Computed values

r²SCAN+rVV10 gives the reaction O-H* + SiBr4 → O-SiBr3* + HBr (first ligand exchange) on hydroxylated m-HfO<sub>2</sub>(-111) slab carrying 2.3 terminal OH and 2.3 bridging OH groups per square nanometre (1.31 nm² surface cell) (remark: charges from the smooth valence density) a Bader charge of the reacting O atom at the transition state of -1.50 e, a Bader charge of the reacting H atom at the transition state of 0.66 e, a Bader charge of the reacting Si atom at the transition state of 2.60 e and a Bader charge of the reacting Br atom at the transition state of -0.60 e.